Calculated properties

When ScGaN2 (P4/mmm) is calculated with PBEsol, the heat of formation is -1.0 eV per atom.